Simulation summary

r2SCAN, for one domain at 0 K gives La3AgSnS7 (P63) an abs(d33) of 30.2 pC/N.